YBiO3 in #62 by r2SCAN → wavenumber of the highest-lying longitudinal polar phonon 610 cm-1
MnHf(AsO4)2 in #119, for T = 600 K by r2SCAN+U → κL along a 3.4 W/mK, lattice thermal conductivity along the b axis 3.4 W/mK, lattice part of the thermal conductivity along c 4.1 W/mK
TlAlSe2 in I4/mcm, electrons by r2SCAN + SOC (remark: The undoped crystal's own electrons and holes change the coefficient by 10 μV/K or more up to 10¹⁸ per cm³ at 900 K, and the second set's often at heavier doping and lower temperature too. Those values hang on the gap, and on giving electrons and holes the same relaxation time. r2SCAN usually makes a gap too narrow. HSE06 gives these bands a gap of 0.79 eV) → thermopower S with 1e+18 carriers/cm³ at 300 K -350 uV/K, thermopower S with 1e+19 carriers/cm³ at 300 K -166 uV/K, thermopower S with 1e+20 carriers/cm³ at 300 K -53 uV/K
2H-MoS2 in P63/mmc, electrons by r2SCAN + SOC (remark: The undoped crystal's own electrons and holes change the coefficient by 10 μV/K or more up to 10¹⁸ per cm³ at 900 K, and the second set's often at heavier doping and lower temperature too. Those values hang on the gap, and on giving electrons and holes the same relaxation time. r2SCAN usually makes a gap too narrow. HSE06 gives these bands a gap of 1.46 eV) → thermopower S with 1e+18 carriers/cm³ at 600 K -734 uV/K, thermopower S with 1e+19 carriers/cm³ at 600 K -536 uV/K, thermopower S with 1e+20 carriers/cm³ at 600 K -339 uV/K, thermopower S with 1e+21 carriers/cm³ at 600 K -152 uV/K
pyrite-type OsS2, holes in the valence band by r2SCAN + SOC (remark: The undoped crystal's own electrons and holes change the coefficient by 10 μV/K or more up to 10²⁰ per cm³ at 300 K, up to 10²¹ at 600 K and up to 10²¹ at 900 K, and the second set's often at heavier doping and lower temperature too. Those values, of which some even have their sign reversed, hang on the gap, and on giving electrons and holes the same relaxation time. r2SCAN usually makes a gap too narrow. HSE06 gives these bands a gap of 0.67 eV) → thermopower S with 1e+18 carriers/cm³ at 600 K -86 uV/K, thermopower S with 1e+19 carriers/cm³ at 600 K -80 uV/K, thermopower S with 1e+20 carriers/cm³ at 600 K 36 uV/K, thermopower S with 1e+21 carriers/cm³ at 600 K 208 uV/K
CaIn2 in #194, holes in the valence band by HSE06 + SOC → thermopower S with 1e+18 carriers/cm³ at 600 K -24 uV/K, thermopower S with 1e+19 carriers/cm³ at 600 K -24 uV/K, thermopower S with 1e+20 carriers/cm³ at 600 K -21 uV/K, thermopower S with 1e+21 carriers/cm³ at 600 K 15 uV/K
spinel ZnCo2S4 by r2SCAN → vib. free energy (50 K) 51 meV atom⁻¹, vib. free energy (100 K) 50 meV atom⁻¹, vib. free energy (200 K) 40 meV atom⁻¹, vib. free energy (298 K) 22 meV atom⁻¹, vib. free energy (600 K) -74 meV atom⁻¹, vib. free energy (1000 K) -259 meV atom⁻¹
RbGdS2 in #166 by r2SCAN+rVV10 → square root of the per-axis mean-square displacement (MSD) of Rb at 0 K 0.050 angstrom, square root of the per-axis mean-square displacement (MSD) of Gd at 0 K 0.035 angstrom, square root of the per-axis mean-square displacement (MSD) of S at 0 K 0.052 angstrom
BaMn2(PO4)2 in #148 by r2SCAN+U → phonon cutoff frequency 1174 cm-1, average phonon frequency 435 cm-1, first-moment Debye temperature 835 K, maximum phonon gap 314 cm-1, zero-point vibrational energy (ZPVE) 81.0 meV atom⁻¹, specific heat cv at 298 K 0.517 J/(g K)
PaTiI6 in #162 by r2SCAN+U+rVV10 → Pa c-axis RMS displacement at 298 K 0.124 angstrom, r.m.s. amplitude of thermal vibration of Pa transverse to the c-axis at T = 298 K 0.152 angstrom, Ti c-axis RMS displacement at 298 K 0.134 angstrom, r.m.s. amplitude of thermal vibration of Ti transverse to the c-axis at T = 298 K 0.153 angstrom, I c-axis RMS displacement at 298 K 0.162 angstrom, r.m.s. amplitude of thermal vibration of I transverse to the c-axis at T = 298 K 0.174 angstrom
Ag5ScF8 in #5 by r2SCAN (remark: without LO-TO splitting) → top zone-centre optical mode 484 cm-1
SrGaSn in P63/mmc by r2SCAN → (1/ρ)(dρ/dT) at 300 K 0.34 % per K, resistivity ρ at T = 77 K 15 uOhm cm, 300 K resistivity of a 8 nm line along the most conductive of the three axes 86 uOhm cm, current-weighted average electron MFP ⟨ℓ⟩ at 300 K 12 nm, Drude momentum relaxation time at 300 K 19 fs, electron thermal conductivity ke at 300 K (WF law) 10 W/mK
Ba4CoNbO8 in #65, for T = 300 K by r2SCAN+U → single-grain lattice thermal conductivity κl (a axis, 100 nm grain) 3.1 W/mK, intragranular κ_lat along the b axis (grain size 100 nm) 2.1 W/mK, lattice thermal conductivity κL of an individual 100 nm crystallite along the c axis 3.0 W/mK
TmAgSe2 in #19, for T = 300 K by r2SCAN → κL along a 0.89 W/mK, lattice thermal conductivity along the b axis 0.79 W/mK, lattice part of the thermal conductivity along c 0.90 W/mK
rock-salt YP in Fm-3m by r2SCAN → scattering efficiency of the strongest Raman-active phonon 0 ×10⁻⁹ per cm per sr, Raman efficiency summed over all modes 0 ×10⁻⁹ per cm per sr
orthorhombic CaHfO3 in #62 by HSE06 → electronic dielectric constant 3.86, index of refraction (n) 1.96, birefringence 0.014, optical reflectivity at photon energies below Eg 0.106, electronic part of the polarisability (αel) 7.40 Å³ per formula unit
CuInGa4Te8 in P-42m, at 300 K by r2SCAN+rVV10 → κL along a 4.9 W/mK, lattice thermal conductivity along the b axis 4.9 W/mK, lattice part of the thermal conductivity along c 3.3 W/mK
CuMo2SbO8 in #15 by HSE06 + SOC → intrinsic conductivity per unit relaxation time (σ/τ) at T = 900 K 0.0012 ×10¹⁸ per Ω m s
Bi2(SO4)3 in #15 by r2SCAN → square root of the per-axis mean-square displacement (MSD) of Bi at 0 K 0.035 angstrom, square root of the per-axis mean-square displacement (MSD) of S at 0 K 0.044 angstrom, square root of the per-axis mean-square displacement (MSD) of O at 0 K 0.066 angstrom
CaRh2O4 in Fd-3m, holes by HSE06 + SOC → thermopower S with 1e+18 carriers/cm³ at 300 K 728 uV/K, thermopower S with 1e+19 carriers/cm³ at 300 K 530 uV/K, thermopower S with 1e+20 carriers/cm³ at 300 K 333 uV/K, thermopower S with 1e+21 carriers/cm³ at 300 K 147 uV/K
Cs3ZnCl5 in #140, conduction-band electrons by r2SCAN + SOC → highest power factor normalised by the relaxation time at 300 K 2.7 ×10¹⁰ W/(m K² s), highest power factor normalised by the relaxation time at 600 K 7.3 ×10¹⁰ W/(m K² s), highest power factor normalised by the relaxation time at 900 K 12 ×10¹⁰ W/(m K² s)
rhombohedral LaAlO3 in #167 by r2SCAN → mean linear thermal expansivity at 100 K 3.4 ×10⁻⁶ K⁻¹, mean linear thermal expansivity at 200 K 6.3 ×10⁻⁶ K⁻¹, mean linear thermal expansivity at 300 K 8.0 ×10⁻⁶ K⁻¹, mean linear thermal expansivity at 400 K 8.9 ×10⁻⁶ K⁻¹, mean linear thermal expansivity at 500 K 9.4 ×10⁻⁶ K⁻¹, mean linear thermal expansivity at 700 K 9.9 ×10⁻⁶ K⁻¹ [experimental value: linear thermal expansion coefficient 10 10⁻⁶/K (perovskite, pseudocubic cell)]
SrRuO3 in #8 by PBEsol+U → electronic dielectric constant 11.9, ionic contribution to the dielectric constant 21.4, index of refraction (n) 3.45, birefringence 1.739, optical reflectivity at photon energies below Eg 0.303, electronic part of the polarisability (αel) 11.8 Å³ per formula unit
Dy(OH)2Cl in #11, for T = 300 K by r2SCAN+rVV10 → κL along a 4.5 W/mK, lattice thermal conductivity along the b axis 7.4 W/mK, lattice part of the thermal conductivity along c 3.3 W/mK
SrCd2As2 in #164 by r2SCAN+rVV10 → formation energy per atom -0.78 eV atom⁻¹
C14 Laves phase MgZn2 by r2SCAN → per cent change in a-axis length for a unit-cell volume change of 1 per cent 0.33, percentage lattice strain Δc/c at 1% volume dilatation 0.34
TiNb5C4 in #12 by r2SCAN → (1/ρ)(dρ/dT) at 300 K 0.43 % per K, resistivity ρ at T = 77 K 4.4 uOhm cm, 300 K resistivity of a 8 nm line along the most conductive of the three axes 43 uOhm cm, current-weighted average electron MFP ⟨ℓ⟩ at 300 K 5.8 nm, Drude momentum relaxation time at 300 K 13 fs, electron thermal conductivity ke at 300 K (WF law) 18 W/mK
Pb2CdTeO6 in #15 by r2SCAN → Pb-projected mean phonon frequency 75 cm-1, Cd-projected mean phonon frequency 127 cm-1, Te-projected mean phonon frequency 248 cm-1, O-projected mean phonon frequency 386 cm-1
Ba2NbF8 in Cm by r2SCAN and HSE06 (remark: signs depend on the cell's orientation) → d31 coefficient 1.2 pC/N, d32 coefficient 3.2 pC/N, d33 coefficient -3.1 pC/N, d35 coefficient 1.1 pC/N
LiYW2O8 in #13 by r2SCAN → Li-projected mean phonon frequency 294 cm-1, Y-projected mean phonon frequency 173 cm-1, W-projected mean phonon frequency 195 cm-1, O-projected mean phonon frequency 469 cm-1
Hf8C5N3 in R-3m by r2SCAN → pressure coefficient of the highest-frequency mode 3.2 cm-1/GPa, −∂ln ν/∂ln V for the topmost phonon mode 1.19, minimum mode Grüneisen parameter γ_min (ω ≥ 50 cm-1) 1.19, bulk modulus 259 GPa
As2Se3 in C2/m by r2SCAN + SOC (remark: The undoped crystal's own electrons and holes change the coefficient by 10 μV/K or more up to 10¹⁸ per cm³ at 600 K and up to 10¹⁹ at 900 K, and the second set's often at heavier doping and lower temperature too. Those values, of which some even have their sign reversed, hang on the gap, and on giving electrons and holes the same relaxation time. r2SCAN usually makes a gap too narrow. HSE06 gives these bands a gap of 1.03 eV) → Seebeck coefficient α at 600 K without doping -342 uV/K, Seebeck coefficient α at 900 K without doping -244 uV/K